| crystal | symmetry | case | theory | remark | result |
|---|---|---|---|---|---|
| clean monoclinic HfO₂(1̄11) slab | - | Cl atom (bonded to Si; Cl-Si 2.11 Å) of intact adsorbed SiCl4, coverage = 0.76/nm2 | r2SCAN ΔSCF on r2SCAN+rVV10 geometries | its lab check passed, but had no case like this; at best metastable, as a reacted form is lower | binding energy E_b of the chlorine 2p3/2 level with respect to the vacuum level of the surface without adsorbates (calibrated to one measured line) 204.26 eV |
| alpha-Al₂O₃ | - | substitutional Hf on the Al site, M_tot = 0 μ_B at q = -1, M_tot = 1 μ_B at q = -2 | HSE06 | - | ΔQ (-1/-2) 2.39 amu^½ Å; maximum atomic displacement between charge states -1 and -2 0.21 Å |
| β-Si₃N₄(0001) (6.0 NH₂/nm², 6.0 NH/nm²) | - | I atom (bonded to Si) of intact adsorbed SiH2I2, coverage = 0.67/nm2 | HSE06 ΔSCF on r2SCAN+rVV10 geometries | not checked against measurements | I 3d5/2 XPS chemical shift referenced to the I atom bonded to Si in the free SiH₂I₂ molecule -2.72 eV |
| hexagonal C₂SiTi₃ | P6₃/mmc | substitutional Co on the C site | PBEsol on r2SCAN geometries | not checked against measurements | dissolution energy of Co with bulk Co and diamond as reference states 4.32 eV |